Simulation summary

Task: estimate the hybrid DFT (HSE06) result for a sheet of MoSeTe (remark: doubtful).
Answer: electron affinity 3.39 eV

Q: What does DFT-PBE give for the (10-10) intermetallic TlIn surface (space group R-3m) (5.0 Å film)?
A: The mean distance to the nearest neighbour is 3.287 Å, the distance between the film's outermost nuclei is 3.419 Å and the shortest distance between two atoms is 3.254 Å.

Q: What does PET-OMat-S (machine-learned potential) give for the v_C× defect (next to 3 Si and 1 V) in VWSi2C4 (space group P3m1) (32-atom cell, from the pure elements)?
A: The formation energy is 1.67 eV.

Task: estimate the MACE-MPA-0 (machine-learned potential) result for the Al_Si defect in HfZr2SiO8 (space group I-4) (1 in 4).
Answer: substitution energy 1.26 eV

Task: estimate the DFT-PBEsol result for the (010) In2BrI surface (space group Amm2) (4.6 Å film).
Answer: mean distance to the nearest neighbour 3.010 Å, distance between the film's outermost nuclei 2.960 Å and shortest distance between two atoms 2.949 Å

Task: estimate the DFT-PBEsol result for the V_As× defect (next to 3 Al and 1 Ga) in GaAl4As5 (gallium aluminum arsenide) (space group I-4) (30-atom cell).
Answer: mean outward shift of the defect site's first shell of neighbours -0.301 Å and largest shift of a host atom 0.439 Å

Q: What does HSE06@PBE give for a sheet of Ga4Te3Se?
A: The computed band gap is 2.05 eV.

Q: What does DFT-PBE give for the V_W× defect in WMoN2 (tungsten molybdenum nitride) (space group P63/mmc) (under +0.75% of biaxial strain in the (0001) plane (on the ordered crystal's own axes), 32-atom cell)?
A: The density of states within about 0.4 eV of the Fermi level is 0.396 states/eV per atom.